Computed values

HfSnO4 in P21/c by r2SCAN meta-GGA -> shortest distance between two atoms 2.055 Å
(10-10)-oriented w-BN surface, 13.2 Å film by GGA-PBEsol -> surface energy 2.30 J/m2
hydrophilite (CaCl2), (010)-oriented surface, 13.0 Å film by GGA-PBEsol -> electron affinity 2.52 eV
HfSi2, film, in (001) orientation,, about 9 Å thick, with Zr for the outermost Hf by GGA-PBEsol -> density of states within about 0.2 eV of the Fermi level 0.349 states/eV per atom
(100)-oriented laurionite-type HPbOBr surface, 10.9 Å film by DFT-LDA -> electron affinity 4.14 eV
α-MnTe by HSEsol -> largest spin moment on one atom 4.451 μB; vs experimental value: ordered moment 5 μB (NiAs type, for Mn)
(110)-oriented AgCuAl2 surface in P4mm, 9.9 Å film by GGA-PBEsol -> density of states within about 0.2 eV of the Fermi level 0.439 states/eV per atom
ordered ZnTe0.25Se0.75 in P-43m by Stillinger-Weber (force field) -> volume 24.3 Å³/atom